| Crystal | System | Functional | Remark | Nuclear quadrupole coupling constant C_Q of ¹⁷O [MHz] |
|---|---|---|---|---|
| amorphous InGaZnO4 | O atom (bonded to 1 In and 2 Ga; 3.86 Å from the defect) at an O vacancy holding two H (charge +2; as one H on metal and a hydroxyl; the missing O was bonded to 3 In and 1 Zn; nearest metals In at 1.8 Å, Zn at 2.0 Å, In at 2.4 Å, In at 2.6 Å and Ga at 3.5 Å) | LAK on r2SCAN geometries | such values missed their lab check; a learned potential made the glass; includes a lasting rearrangement of the glass | 4.29 |